r²SCAN+rVV10 run on AgAlGeSe4 (I-4, no. 82) finished: energy above competing phases = 41 meV/atom, cohesive energy = 3.61 eV/atom
r2SCAN meta-GGA run on Ti2CrB6 (P6/mmm, no. 191) finished: energy above competing phases = 13 meV/atom, states at Fermi level = 0.24 per eV per atom
r2SCAN meta-GGA run on Bi4MnFe3O12 (P1) (remark: with spin-orbit coupling) finished: energy above competing phases = 31 meV/atom
r2SCAN meta-GGA run on Cu7Au6 (R-3m) (remark: with spin-orbit coupling) finished: energy above competing phases = 63 meV/atom
r2SCAN meta-GGA run on Ir2HfSi (Pnma, no. 62) (remark: with spin-orbit coupling) finished: energy above competing phases = 44 meV/atom
r2SCAN meta-GGA run on Ca2Pd2Bi (Immm, no. 71) (remark: with spin-orbit coupling) finished: energy above competing phases = 55 meV/atom
r²SCAN+rVV10 run on γ-CuI (F-43m, no. 216) (remark: with spin-orbit coupling) finished: energy above competing phases = 34 meV/atom
r2SCAN meta-GGA run on Cs4RhO5 (P2_1/m, no. 11) finished: energy above competing phases = 33 meV/atom
r²SCAN+rVV10 run on rhombohedral BiAlO3 (R3c, no. 161) (remark: with spin-orbit coupling) finished: energy above competing phases = 38 meV/atom
r2SCAN meta-GGA run on rock salt HfN (Fm-3m, no. 225) finished: energy above competing phases = 37 meV/atom, states at Fermi level = 0.30 per eV per atom
HSE06 hybrid DFT run on Hg8Cd7RhO16 (C2/m, no. 12) (remark: with spin-orbit coupling) finished: energy above competing phases = 41 meV/atom
r²SCAN+rVV10 run on Bi7RhSb24S48 (Cm, no. 8) (remark: with spin-orbit coupling) finished: energy above competing phases = 41 meV/atom